{"compound": "gaseous InMe3(NCMe)⁻", "system": "doublet, anion of: (acetonitrile)trimethylindium", "method": "ωB97X-D3(BJ)", "zero point energy (ZPE) [eV]": 4.061}
{"compound": "gaseous VO(OMe)3⁺", "system": "doublet, cation of: trimethoxooxovanadium", "method": "ωB97X-D3(BJ)", "zero point energy (ZPE) [eV]": 3.476}
{"compound": "gaseous ZnMe(OH)", "system": "name: hydroxo(methyl)zinc", "method": "ωB97X-D3(BJ)", "zero point energy (ZPE) [eV]": 1.318, "ω_min (harmonic) [cm⁻¹]": 110, "maximum harmonic wavenumber ν̃_max [cm⁻¹]": 3927}
{"compound": "gaseous GeBrI⁺", "system": "doublet, cation of: bromoiodogermylene", "method": "ωB97X-D3(BJ)", "zero point energy (ZPE) [eV]": 0.043}
{"compound": "gaseous TaF4(NHMe)⁺", "system": "doublet, cation of: tetrafluoro(methylamido)tantalum", "method": "ωB97X-D3(BJ)", "zero point energy (ZPE) [eV]": 1.685}
{"compound": "gaseous Sn(NH2)3⁻", "system": "singlet, anion of: triamidotin", "method": "ωB97X-D3(BJ)", "zero point energy (ZPE) [eV]": 2.018}
{"compound": "gaseous FeCl(CO)", "system": "name: carbonylchloroiron", "method": "ωB97X-D3(BJ)", "zero point energy (ZPE) [eV]": 0.235, "ω_min (harmonic) [cm⁻¹]": 28, "maximum harmonic wavenumber ν̃_max [cm⁻¹]": 2137}
{"compound": "gaseous Rh(Me-amd)(CO)", "system": "name: carbonyl(N,N'-dimethylacetamidinato)rhodium", "method": "ωB97X-D3(BJ)", "zero point energy (ZPE) [eV]": 3.823}
{"compound": "gaseous Te(vinyl)", "system": "name: vinyltellurium", "method": "ωB97X-D3(BJ)", "zero point energy (ZPE) [eV]": 1.135, "ω_min (harmonic) [cm⁻¹]": 306, "maximum harmonic wavenumber ν̃_max [cm⁻¹]": 3243}
{"compound": "gaseous SOCl2", "system": "name: thionyl chloride", "method": "ωB97X-D3(BJ)", "zero point energy (ZPE) [eV]": 0.199}
{"compound": "gaseous Si(OMe)4", "system": "name: tetramethoxysilane", "method": "ωB97X-D3(BJ)", "zero point energy (ZPE) [eV]": 4.699}
{"compound": "gaseous TiF(OH)3⁺", "system": "doublet, cation of: fluorotrihydroxotitanium", "method": "ωB97X-D3(BJ)", "zero point energy (ZPE) [eV]": 1.068, "ω_min (harmonic) [cm⁻¹]": 22, "maximum harmonic wavenumber ν̃_max [cm⁻¹]": 3876}